A Zn atom (bonded to 4 O; 2.43 Å from the defect) at interstitial H (charge -1; as a hydroxyl; nearest metals Zn at 2.4 Å, Ga at 2.6 Å, In at 2.6 Å, In at 2.9 Å and Zn at 3.2 Å) in amorphous InGaZnO4 was studied in r2SCAN (remark: not checked against measurements; a learned potential made the glass; it may ionize in a larger cell; metals trap two of the electrons, and in HSE06 such forms are almost never as stable as charge +1; includes a lasting rearrangement of the glass; without the cell's charged background, about 0.2 eV higher per unit of positive charge; with the core hole its sign may differ), where its initial-state Zn 1s binding-energy shift (relative to its element's mean in the defect-free film) equals 0.32 eV and its initial-state Zn 1s binding-energy shift (relative to the same atom without the defect) equals 0.38 eV.
Within r2SCAN on r2SCAN+rVV10 geometries, reacted MoCl5 (split into Cl4Mo (on Ru) and Cl (on Ru)) on Ru(0001)-(2×2) with 0.25 ML of O in hcp sites (areal coverage of 0.99 per square nanometer) (remark: other products may be lower) is found to have a work function with the adsorbate of 5.78 eV.
Within B2GP-PLYP-D3(BJ)//ωB97X-D3(BJ), gaseous ZrS (name: zirconium monosulfide) (remark: not checked against measurements; spin-contaminated) is found to have an anion vertical detachment energy of 1.35 eV.
the aqueous equilibrium [WO2F(OH)2(H2O)]⁻ ⇌ [WO3F(OH)]²⁻ + H2O + H⁺ was studied in r2SCAN-D4/SMD//B3LYP-D4 with 12 explicit outer waters (remark: the same calculation in ωB97M-V/SMD missed its lab check; the method's mean absolute error on like measurements is 2.6 log units), where its pKa at 25 °C equals 8.9.
Within ωB97M-V//ωB97X-D3(BJ), the gas-phase dissociation Mo(Me-amd)2⁻ (rearranged) → Mo(Me-amd) + Me-amd⁻ (Me-amd: N,N'-dimethylacetamidinato) (remark: not checked against measurements; the ion is at best metastable) is found to have a dissociation energy at 0 K of 2.32 eV.
Within HSE06 ΔSCF on r2SCAN geometries, a Zn atom (neighbours O at 1.96, 1.99, 2.01 and 2.38 Å; H at 1.66 Å; nearest metal Ga at 2.94 Å; 1.66 Å from the defect) at an O vacancy holding one H (charge -1; as H on metal; the missing O was bonded to 2 In and 2 Zn; nearest metals Zn at 2.0 Å, In at 2.3 Å, In at 2.4 Å, Ga at 2.5 Å and Zn at 2.6 Å) in amorphous phase of In-Ga-Zn-O with 3:1:1 cation stoichiometry (remark: not checked against measurements; a learned potential made the glass; it may ionize in a larger cell; metals trap two of the electrons, and in HSE06 such forms are almost never as stable as charge +1; without the cell's charged background, about 0.2 eV higher per unit of positive charge) is found to have a core-level Zn 2p binding-energy shift (relative to its element's mean in the defect-free film) of -0.08 eV.
Within HSE06-D3//r2SCAN+rVV10, ZrCp(NMe2)3 adsorbed on α-cristobalite SiO2(101) with 4.9 single silanols per nm² (coverage 0.61 per nm², reacted: ZrC11H24N3 (with H from the surface, on O)) (remark: the same calculation in r2SCAN+rVV10 missed its lab check; other products may be lower) is found to have a reactive adsorption energy from the gas (negative if exothermic) of -2.31 eV.
The reaction Cu(Me2amd)* → Cu(Me2amd)(g) (Me2amd = N,N'-dimethylacetamidinate) at the added Cu atom (originally bonded to 3 Cu) on Cu(111) with an adatom (1.37 nm² cell) was studied in r2SCAN+rVV10 (remark: not checked against measurements), where its desorption energy of the etch product equals 3.60 eV.
an isolated pair of neutral N and Mn atoms (lowest electronic state found, relative to the separate atoms) was studied in scalar-relativistic ωB97M-V (remark: not checked against measurements), where its interaction energy (0.9 Å apart) equals 30.37 eV, its interaction energy (1 Å apart) equals 15.95 eV, its interaction energy (1.1 Å apart) equals 7.653 eV, its interaction energy (1.2 Å apart) equals 2.912 eV, its interaction energy (1.3 Å apart) equals 0.424 eV and its interaction energy (1.4 Å apart) equals -0.673 eV.
Within PBEsol, wurtzite GaN co-doped with Sr (25% of cation sites) and Zr (25% of cation sites) (stress-free, Ga24Sr12Zr12N48 SQS supercell, one configuration, monodomain) (remark: not checked against measurements) is found to have a piezoelectric constant e33 of 1.90 C/m², a piezoelectric constant e31 of -0.32 C/m², a piezoelectric constant e15 of -0.32 C/m² and a piezoelectric constant e31,f of a clamped film of -1.46 C/m².
Within RPBE//rev-vdW-DF2, H loss from adsorbed cyclopentadienyl to give cyclo[CCHCHCHCH]* and H* on Si-terminated NbSi2(10-12) is found to have an activation barrier from the adsorbed reactant of 0.86 eV.
An In atom (neighbours O at 2.13, 2.22, 2.24, 2.42 and 2.43 Å; H at 1.88 Å; nearest metal Zn at 3.10 Å; 1.88 Å from the defect) at an O vacancy holding one H (charge 0; as H on metal; the missing O was bonded to 2 In and 2 Zn; nearest metals In at 1.9 Å, Zn at 2.0 Å, Zn at 2.2 Å, In at 2.7 Å and Zn at 3.5 Å) in amorphous phase of In-Ga-Zn-O with 1:1:2 cation stoichiometry was studied in HSE06 on r2SCAN geometries (remark: not checked against measurements; a learned potential made the glass; this method's Ga and In couplings were 30 to 70% too small in two measured radicals; the isotropic part lacks core polarization; this form is never the stable one in HSE06), where its isotropic ¹¹⁵In hyperfine coupling equals 228 MHz, its principal ¹¹⁵In hyperfine value (smallest in size) equals 220 MHz, its principal ¹¹⁵In hyperfine value (middle in size) equals 220 MHz and its principal ¹¹⁵In hyperfine value (largest in size) equals 244 MHz.
Cl on O's site in amorphous In-Ga-Zn oxide (In:Ga:Zn = 4:1:1) (at an O site originally bonded to Zn at 1.96 Å, In at 2.09 Å, In at 2.14 Å, In at 2.20 Å) was studied in HSE06 (relaxed in HSE06) (remark: a learned potential made the glass; not checked against measurements; one site in one model; the ion has left its site, so it's more like an interstitial near a neutral vacancy; includes a lasting rearrangement of the glass), where its transition level below conduction band (+1/-1) equals -0.97 eV.
ZrIr in Cmcm was studied in r2SCAN + SOC (remark: not checked against measurements), where its ballistic conductance per area (across the (001) plane) equals 0.336 ×10¹⁵ S/m², its ballistic conductance per area (across the (100) plane) equals 0.592 ×10¹⁵ S/m², its ballistic conductance per area (across the (010) plane) equals 0.184 ×10¹⁵ S/m², its ballistic conductance per area (across the (110) plane) equals 0.585 ×10¹⁵ S/m², its ballistic conductance per area (across the (101) plane) equals 0.526 ×10¹⁵ S/m² and its ballistic conductance per area (across the (011) plane) equals 0.330 ×10¹⁵ S/m².
Within LAK + Landauer transport, the (1 0 0) antiphase boundary with Os excess and displacement vector 1/2[1 -1 1] in CsCl-structured OsAl (remark: the same calculation in r2SCAN missed its lab check on pure metals' clean boundaries) is found to have a specific resistance of 4.54 fΩ m², a mean electron reflection probability of 85.1 % and a Landauer conductance per area of 0.1875 ×10¹⁵ S/m².
The reaction C(CH3)3* → H* + CH2C(CH3)2(g) (β-hydride elimination; the group's β H atom goes to a surface Ge atom that is two bonds from its site) at the two atoms of one dimer (Ge-C(CH3)3 and Ge-H) on otherwise clean Ge(001)-2×1 (2.56 nm² cell) was studied in HSE06-D3(BJ)//r2SCAN+rVV10 (remark: not checked against measurements), where its activation barrier equals 2.10 eV and its reverse barrier (from the adsorbed products) equals 1.17 eV.